HSE06 predicts that the calcium–vacancy complex (Ca_{Ga}–Vac_{Ga}) in GaN (remark: Ca_Ga–v_Ga(+2) can rearrange into a lower defect; the host may rearrange around Ca_Ga–v_Ga(+2); Ca_Ga–v_Ga can rearrange into a lower defect; shallow levels aren't counted) has a highest stable charge of 2 e.

HSE06 gives the carbon–strontium complex (C_{O}–Sr_{Zr}) in baddeleyite (ZrO2) (remark: C_O–Sr_Zr(+4) is lower with its parts further apart; the host may rearrange around C_O–Sr_Zr(+4); C_O–Sr_Zr(+4) may not be converged; shallow levels aren't counted) a highest stable charge of 4 e.

HSE06 predicts that Sr on Hf's site next to a vacancy of O in monoclinic HfO2 (P21/c) (remark: the host may rearrange around Sr_Hf–v_O(+2); a lower state of Sr_Hf–v_O(+2) may be missing; shallow levels aren't counted) has a highest stable charge of 2 e.

HSE06 predicts that the phosphorus–nitrogen complex (P_{C}–N_{i}) in 4H-SiC (remark: shallow levels aren't counted) has a highest stable charge of 2 e and a lowest stable charge of 0 e.

HSE06 gives the vacancy–hydrogen complex (Vac_{Al}–H_{i}) in theta-Al2O3 (C2/m) (remark: shallow levels aren't counted) a highest stable charge of 1 e.